compound & system & method & remark & result \\
\hline
O vacancy with added Se near the amorphous SiO$_2$/amorphous InGaZnO$_4$ interface & at a depth of 0.8 Å in amorphous InGaZnO$_4$ from interface 1 & HISS & one site in one model; a lower structure may be missing; includes a wider rearrangement of the stack; not checked against measurements & binding energy (positive if bound) relative to a free Se atom (Fermi level at the VBM of amorphous InGaZnO4) 4.90 eV; binding energy (positive if bound) relative to a free Se atom (Fermi level at mid-gap of amorphous InGaZnO4) 1.45 eV \\
O vacancy with added Se near the amorphous Al$_2$O$_3$/amorphous InGaZnO$_4$ interface & at a depth of 0.2 Å in amorphous InGaZnO$_4$ from interface 1 & HISS & one site in one model; a lower structure may be missing; the passivant doesn't stay bonded at the defect; includes a wider rearrangement of the stack; its depth differs with its charge; not checked against measurements & binding energy (positive if bound) relative to a free Se atom (Fermi level at mid-gap of amorphous InGaZnO4) 3.40 eV \\